1. Ca5YIr2 (P2/c): DFT (r2SCAN) Ir Bader charge -3.19 e